[r2SCAN + spin-orbit coupling] Sc2(SeO3)3 [P63/m, hexagonal], positive charge carriers (holes) (remark: The holes are so heavy that they may hop rather than move in bands, which the calculation assumes): thermoelectric power at 300 K and a carrier density of 1e+18 cm⁻³ = 770 μV/K, thermoelectric power at 300 K and a carrier density of 1e+19 cm⁻³ = 572 μV/K, thermoelectric power at 300 K and a carrier density of 1e+20 cm⁻³ = 373 μV/K, thermoelectric power at 300 K and a carrier density of 1e+21 cm⁻³ = 171 μV/K